Computed values

- gas-phase reaction WF6 + cyclo[OSiH2OSiH2OSiH2OSiH2] → W(OSiH2OSiH2OSiH2OSiH2F)F5, second reactant: a molecular model of a siloxane ring of four Si; surface modeled: silica: ωB97M-V//ωB97X-D3(BJ) (remark: not checked against measurements; part of the path wasn't followed, so the barrier may be higher) enthalpic barrier at 298 K from infinitely separated reactants along the singlet reaction path 69.9 kJ mol⁻¹
- bixbyite diindium trioxide (Ia-3, #206), Be-for-In substitution (BeIn), In site type: 6 × O at mean 2.19 Å, spin polarization 1 μB at q = 0 and 0 μB at q = -1: r²SCAN + one-dimensional multiphonon theory with HSE06 coupling (remark: the same atoms are lower as another defect; the host also self-traps holes; from an extrapolated curve; near or past the s-wave limit, so it only shows fast capture; such values missed their lab check badly, and real capture can be far faster) σp(T = 300 K) for direct multiphonon capture of a hole at a defect of charge -1 1.5e-13 cm²
- a-InGaO (In:Ga = 2:1), Ga atom (bonded to 5 O at 1.86 to 2.00 Å), pristine structure from quench run 2: r²SCAN with semicore states (remark: such values missed their lab check; a learned potential made the glass) gallium-71 quadrupolar coupling C_Q 10.0 MHz
- W(CO)2(PH3)⁺ + CO + 2e⁻ channel in electron ionization of gas-phase W(CO)3(PH3): r²SCAN-D4//ωB97X-D3(BJ) (remark: not checked against measurements; a ground state's spin is unsure) thermochemical threshold at 0 K 9.81 eV
- aqueous cleavage of the Si-Si bond of SiH(OH)-SiH2 in the ring SiH(OH)(SiH2)4 (a cluster model of amorphous silicon) by F⁻, associative attack at 1 molar etchant, with 3 more water molecules included explicitly: ωB97M-V/SMD//B3LYP-D4 (remark: this method missed its lab check; the change with temperature is unreliable) Δ‡G at 80 °C (greatest increase from the reactants or any preceding local minimum) 47.9 kJ mol⁻¹, log10(k_Eyring/s⁻¹) per bond at 80 °C with 1 mol/L etchant 5.8
- low-density a-InGaZnO4 (ρ = 5.53 g/cm³), O atom (bonded to 2 Ga and 1 Zn at 1.83 to 1.86 Å), pristine structure from quench run 8: HSE06 on r²SCAN geometries (remark: such values missed their lab check; a learned potential made the glass) ¹⁷O NMR quadrupolar coupling parameter C_Q 5.06 MHz
- amorphous Al2O3 with 7.2 OH/nm², reaction O-H* + Mo(PhEt)2 → O-Mo(PhEt)(PhEt·H)* (Mo(PhEt)2 = bis(ethylbenzene)molybdenum) at a full inhibitor layer of acetic acid (bound by AcOH + OH* → C2H3O2* + H2O; 5.4 per nm²), less one molecule per cell,, slab cell with a surface area of 1.11 nm²: r²SCAN+rVV10 (remark: not checked against measurements; a surface atom is drawn up, over an unknown barrier; one patch of a glass that a learned potential made; the reference layer relaxed to a lower form; the slab has a lower form) ΔE_rxn (separated reactants → adsorbed products) 1.31 eV
- the aqueous half-reaction [FeCl4]⁻ + e⁻ ⇌ [FeCl4]²⁻: r²SCAN-D4/SMD//B3LYP-D4 with no outer waters and a literature proton hydration energy (remark: the same calculation in ωB97M-V/SMD missed its lab check; the method's mean absolute error on like measurements is 0.26 V) standard reduction potential E° versus the standard hydrogen electrode -0.29 V